## PtNiSi (space group F-43m, No. 216), at 20 GPa
DFT-PBE results
unit cell dimension a: 5.446 angstrom
ρ_calc: 11.59 g/cc
average nearest-neighbor distance: 2.358 angstrom
shortest Si–neighbor distance in the first coordination shell: 2.358 angstrom
largest Si–ligand distance in the first coordination shell: 2.358 angstrom
ΔV/V0: -8.856 %

## V2TaMoS8 (space group P-6m2, No. 187), +0.75% biaxial strain in the (0001) plane
PBE+D3(BJ) results
unit cell dimension a: 3.214 angstrom
length of lattice vector c: 23.61 angstrom
ρ_calc: 4.996 g/cc
average nearest-neighbor distance: 2.399 angstrom
shortest S–neighbor distance in the first coordination shell: 2.367 angstrom
largest S–ligand distance in the first coordination shell: 2.450 angstrom